At the r2SCAN+rVV10 level, a shorted FeCAP made of (001)-oriented Pca21 HfO₂ and (111)-oriented, titanium-terminated TiN electrodes (8 cation planes thick, rock-salt TiN strained to fit the film, abrupt single-domain model, polarization counted from cubic fluorite, with 1/2 F added for each outermost cation at its top interface, polarized away from the top interface, at the interface that the polarization points away from) (remark: not checked against measurements) shows a height of the film's outermost O atom relative to its last cation plane of 1.79 Å.